Simulation summary

## Co7Ga3 (C2/m)
PBEsol results
volume: 11.1 Å³/atom

## Ca4AuAg2 (R-3m), substitutional Pt impurity at the Ag site, sublattice concentration 1/8
PBEsol results
density of states within about 0.4 eV of the Fermi level: 0.662 states/eV per atom

## Sc3Sb2Te, (010) slab, slab thickness ca. 12 Å, Miller indices {110} in the underlying cubic lattice, As substitution at the outermost Sb positions
rVV10 results
work function: 3.98 eV

## Ta3RuSe8 (Cm), I substituting for Se (site 2 of 4), 1 in 16
PET-MAD-S 1.6 (machine-learned potential) results
remark: doubtful: it includes the strain energy of another functional's geometry
substitution energy: 0.44 eV

## SnCr2Te4 (I41/amd), neutral Te-site vacancy, 28 atoms per supercell, pure elements as reference
PBEsol results
formation energy: 1.81 eV

## As2PS6 (P-31m)
vdW-DF3-opt1 results
remark: doubtful: the cell and its end members may not have kept one structure
energy of mixing from AsS2 and PS2 in the P-3m1 structure: -25.74 meV/atom

## CaSn2Sb (P4/mmm)
PBEsol results
density of states within about 0.4 eV of the Fermi level: 0.490 states/eV per atom

## SrNiGe2 (Cmcm)
r2SCAN results
volume: 19.7 Å³/atom

## K2TiRuO6 (Fm-3m), neutral B interstitial, 40-atom cell
r2SCAN results
density of states within about 0.4 eV of the Fermi level: 0.429 states/eV per atom

## ZrPt6Al (P4/mmm), neutral Zr-on-Pt antisite (next to 4 Al and 8 Pt), 32-atom cell
r2SCAN results
density of states within about 0.4 eV of the Fermi level: 0.331 states/eV per atom

## CoAsO4 (C2/m), atomically thin sheet, 4L
r2SCAN+D3(BJ) results
calculated band gap: 1.96 eV

## TiIrAl3 (Pm-3m), neutral Ti-site vacancy, 30-site supercell
r2SCAN results
mean outward shift of the defect site's first shell of neighbours: -0.067 Å
largest shift of a host atom: 0.178 Å

## Hf3CoGe2 (Pnma), (001) slab, slab thickness = 15.4 Å
PBEsol results
density of states within about 0.2 eV of the Fermi level: 0.760 states/eV per atom

## YSc6Se7S (P1), close pair
LDA results
density of states within about 0.4 eV of the Fermi level: 0.456 states/eV per atom

## CoO (P63mc), (11-20) slab, slab thickness = 8.6 Å
PBEsol results
remark: not the ground state
mean distance to the nearest neighbour: 1.833 Å
distance between the film's outermost nuclei: 7.056 Å
shortest distance between two atoms: 1.790 Å

## K2Ag2TiSe4 (C222), neutral Ti-on-Ag antisite defect (site 2 of 2), 36-site supercell
HSE06 results
remark: doubtful
calculated widest gap near the Fermi level: 1.749 eV